compound	method	remark	result
Ti₂AlC (0001)/Sr₃P₄ (010)	r2SCAN+rVV10 with HSE06 band edges	this method failed a lab check: a barrier's change between two metals on one substrate	Φ_Bn 0.54 eV; Φ_Bp 0.96 eV
AgNbO₃/KNbO₃ on AgNbO₃(001)	a dielectric-dependent hybrid + spin-orbit coupling	this method failed a lab check: barrier for electrons	conduction band discontinuity ΔE_c (positive if higher in KNbO₃) -0.065 eV
film of cubic NbN (100) on InI (010)	r2SCAN+rVV10	-	minimum distance across the interface d_min 3.07 Å; potential step due to the interface dipole 0.05 eV
film of LuMg (110) on GeS (001)	r2SCAN+rVV10	-	minimum distance across the interface d_min 2.41 Å; potential step due to the interface dipole -0.56 eV
a-MgTiO₃ deposited on GaN	r2SCAN with hybrid band edges	a learned potential made the glass; this method failed a lab check: barrier for electrons	CBO (MgTiO₃ minus GaN) 0.886 eV
AlP₀.₁₈₇₅As₀.₈₁₂₅/Al₀.₉₃₇₅Ga₀.₀₆₂₅As₀.₀₆₂₅P₀.₉₃₇₅ on GaAs(001)	HSE06 + spin-orbit coupling	-	conduction band discontinuity ΔE_c (positive if higher in Al₀.₉₃₇₅Ga₀.₀₆₂₅As₀.₀₆₂₅P₀.₉₃₇₅) -0.299 eV; valence band discontinuity ΔE_v (positive if higher in AlP0.1875As0.8125) 0.207 eV; calculated E_g(AlP0.1875As0.8125) 1.959 eV; calculated E_g(Al₀.₉₃₇₅Ga₀.₀₆₂₅As₀.₀₆₂₅P₀.₉₃₇₅) 1.867 eV
ScSb (100)/InN (112̄0)	r2SCAN+rVV10 with HSE06 band edges	this method failed a lab check: a barrier's change between two metals on one substrate	Φ_Bn -0.93 eV; Φ_Bp 1.61 eV
Ba0.5Pb0.5Hf0.25Sn0.75O3/Sr0.5Pb0.5ZrO3 on Ba0.5Pb0.5Hf0.25Sn0.75O3(001)	a dielectric-dependent hybrid + spin-orbit coupling	-	valence band discontinuity ΔE_v (positive if higher in Ba₀.₅Pb₀.₅Hf₀.₂₅Sn₀.₇₅O₃) -0.820 eV; calculated E_g(Ba₀.₅Pb₀.₅Hf₀.₂₅Sn₀.₇₅O₃) 4.250 eV; calculated E_g(Sr₀.₅Pb₀.₅ZrO₃) 4.293 eV